{"formula": "AlSiP3", "sg": "Pnma, No. 62", "case": "(001) surface plane, 9.1 Å slab", "xc": "SOGGA", "ionization energy [eV]": 5.07}
{"formula": "Sr3Al2As4", "sg": "C2/c, No. 15", "case": "substitutional Ni impurity at the Al site, substitution level 1/8", "xc": "r2SCAN", "lattice constant a [Å]": 13.58, "lattice constant b [Å]": 10.49, "lattice constant c [Å]": 6.756, "mean distance from the doped site to its 4 nearest neighbours [Å]": 2.431, "change in volume per atom [%]": -0.993}